Computed values

Al<sub>3</sub>Ti<sub>4</sub>C<sub>6</sub> in P6<sub>3</sub>/mmc by r²SCAN -> theoretical density 4.16 g cm⁻³, signed distance to the hull of all other phases (positive above) 38 meV per atom, cohesion energy 6.43 eV atom⁻¹, Fermi-level density of states 0.09 per eV per atom
GdTaO4 in I41/a by r²SCAN -> theoretical density 8.72 g cm⁻³, signed distance to the hull of all other phases (positive above) 16 meV per atom, cohesion energy 7.39 eV atom⁻¹
Y<sub>3</sub>C in C2/m by rev-vdW-DF2 -> theoretical density 4.64 g cm⁻³, signed distance to the hull of all other phases (positive above) 46 meV per atom, Fermi-level density of states 1.45 per eV per atom
Cd<sub>3</sub>Ti<sub>3</sub>O in Fd-3m by r²SCAN+rVV10 -> theoretical density 7.38 g cm⁻³, signed distance to the hull of all other phases (positive above) 177 meV per atom, cohesion energy 3.80 eV atom⁻¹, Fermi-level density of states 0.72 per eV per atom
Pt<sub>3</sub>La<sub>4</sub>Si in Pmm2 by r²SCAN+rVV10 -> theoretical density 9.59 g cm⁻³, signed distance to the hull of all other phases (positive above) 26 meV per atom, cohesion energy 6.12 eV atom⁻¹, Fermi-level density of states 0.65 per eV per atom
kappa-phase Mo<sub>4</sub>Hf<sub>9</sub>B by r²SCAN -> theoretical density 12.45 g cm⁻³, signed distance to the hull of all other phases (positive above) -8 meV per atom, cohesion energy 6.38 eV atom⁻¹, Fermi-level density of states 0.57 per eV per atom
monoclinic double perovskite NbNdBa<sub>2</sub>O<sub>6</sub> in C2/m by r²SCAN -> theoretical density 6.36 g cm⁻³, signed distance to the hull of all other phases (positive above) -29 meV per atom [lab value: NbNdBa2O6 (Fm-3m): density 6.534 g/cm³]
SnHgF<sub>6</sub> in R-3 by r²SCAN+rVV10 -> theoretical density 6.19 g cm⁻³, signed distance to the hull of all other phases (positive above) -23 meV per atom, cohesion energy 3.48 eV atom⁻¹
Ta<sub>2</sub>Hf in I4/mmm by r²SCAN -> theoretical density 15.37 g cm⁻³, signed distance to the hull of all other phases (positive above) 103 meV per atom, cohesion energy 7.33 eV atom⁻¹, Fermi-level density of states 1.22 per eV per atom
ZnAu<sub>3</sub>Ba<sub>3</sub> in Imm2 by r²SCAN -> theoretical density 7.99 g cm⁻³, signed distance to the hull of all other phases (positive above) 16 meV per atom, cohesion energy 3.24 eV atom⁻¹, Fermi-level density of states 0.55 per eV per atom
GaLaCa in P6<sub>3</sub>/mmc by r²SCAN -> theoretical density 4.78 g cm⁻³, signed distance to the hull of all other phases (positive above) -48 meV per atom, cohesion energy 3.47 eV atom⁻¹, Fermi-level density of states 0.11 per eV per atom
CaZn2As2 in P-3m1 by r²SCAN -> theoretical density 5.12 g cm⁻³, signed distance to the hull of all other phases (positive above) -95 meV per atom, cohesion energy 2.96 eV atom⁻¹ [lab value: density 5.06 g/cm³ (CaAl2Si2 type, X-ray density, X-ray diffraction)]
Cu<sub>40</sub>Ba<sub>5</sub>P<sub>20</sub>Cl in I4/m, NSP calculation by r²SCAN -> theoretical density 6.34 g cm⁻³, cohesion energy 3.88 eV atom⁻¹, Fermi-level density of states 0.276 per eV per atom
W<sub>4</sub>Zr<sub>9</sub>B in P6<sub>3</sub>/mmc by LDA -> theoretical density 9.87 g cm⁻³, signed distance to the hull of all other phases (positive above) 68 meV per atom, Fermi-level density of states 0.84 per eV per atom
In<sub>2</sub>La<sub>5</sub>Ge in Pbam by r²SCAN -> theoretical density 6.51 g cm⁻³, signed distance to the hull of all other phases (positive above) 44 meV per atom, cohesion energy 4.15 eV atom⁻¹, Fermi-level density of states 0.81 per eV per atom
CoTeO<sub>4</sub> in P2<sub>1</sub>/c by r²SCAN -> theoretical density 6.24 g cm⁻³, signed distance to the hull of all other phases (positive above) 22 meV per atom, cohesion energy 4.20 eV atom⁻¹